{"compound": "amorphous SiO2 (OH/Si = 1/6, modeled as Si36O75H6)", "system": "reaction Si-OH + H2S → Si-SH + H2O of one molecule with one Si-OH bond, at one 1.62 Å bond picked as typical, with the attacked Si bonded to 4 O, and the leaving O to 1 H and 1 Si at an angle of 114° to the bond, at the transition state", "method": "r²SCAN+rVV10", "remark": "the glass is a bond-switching model; the highest of 2 saddles", "imaginary wavenumber with the rest of the glass held still [cm-1]": 130, "distance from the attacked Si to the leaving O [Å]": 2.30, "distance from the attacked Si to the molecule's S [Å]": 2.18, "distance from the molecule's S to the transferred H [Å]": 2.39, "distance from the leaving O to the transferred H [Å]": 0.97}
{"compound": "isolated Cr adatom on an unsupported 1T-PtSe2 monolayer", "method": "rev-vdW-DF2", "remark": "the same atoms are lower as another defect; such values missed their lab check", "transition level above valence band (+1/0) [eV]": 0.49, "transition level below conduction band (+1/0) [eV]": 0.82, "transition level relative to the vacuum level (+1/0) [eV]": -5.37, "transition level above valence band (0/-1) [eV]": 1.06, "transition level below conduction band (0/-1) [eV]": 0.25, "transition level relative to the vacuum level (0/-1) [eV]": -4.80}
{"compound": "In at the (10-13)[1-210] symmetric tilt grain boundary in hcp Ru", "system": "one solute atom per 0.67 nm²", "method": "RPBE", "remark": "only its sign in r2SCAN was checked against measurements", "Rice-Wang change in the work of separation per solute atom (negative if embrittling) (solute left where the cleavage finds it) [eV]": -1.81}
{"compound": "amorphous In-Ga-Zn oxide (In:Ga:Zn = 2:1:2)", "system": "In atom (bonded to 5 O; 3.93 Å from the defect) at an O vacancy holding one H (charge -1; as H on metal; the missing O was bonded to 1 In, 1 Ga and 1 Zn; nearest metals Ga at 1.5 Å, Zn at 1.9 Å, In at 2.0 Å, Zn at 3.4 Å and Zn at 3.7 Å)", "method": "HSE06 on r²SCAN geometries", "remark": "such values missed their lab check, which had only other elements; a learned potential made the glass; it may ionize in a larger cell; metals trap two of the electrons, and in HSE06 such forms are almost never as stable as charge +1", "quadrupole coupling C_Q of ¹¹⁵In [MHz]": 83}